Simulation summary

When the Li vacancy in PdLi2O2 [Immm] is calculated with r²SCAN with HSE06 band edges (remark: further charges may be stable), the (0/-) acceptor level above the valence band is 0.81 eV and the (0/-) acceptor level below the conduction band is 2.38 eV.